First-principles data

When ZrRh7 in Fm-3m is calculated with r²SCAN, the mean net atomic charge of Zr from Bader analysis is 1.74 e and the mean net atomic charge of Rh from Bader analysis is -0.25 e.